DFT results

## quartz (SiO2) (P3_221), Nb on the Si site, charge 0, spin 1/2, about C2 symmetry, nucleus: Nb with 4 O at 1.89 to 1.90 Å, part of the defect and with the most spin
PBEsol on HSE06 geometries results
remark: not checked against measurements
eQV_zz/h of the ⁹³Nb nucleus: -34.5 MHz